compound; functional; remark; log10 of the tunnelling current at breakdown [A/cm²]
10-micron-thick 4H-BN at a doping level of 5e16/cm³; VASP (mBJ); an upper limit; -20